First-principles data

Compound, Case, Functional, Remark, a_iso(²⁷Al) [MHz], ²⁷Al anisotropic hyperfine constant b (A∥ = a + 2b) [MHz]
wurtzite AlN, "Ca at the Al position, charge 0, spin 1/2, about Cs symmetry, nucleus: Al with 4 N at 1.87 to 1.90 Å, 4.53 Å from the atom with the most spin, mean of 2 alike", PBEsol on HSE06 geometries, the isotropic part lacks core polarization, -0.47, 1.79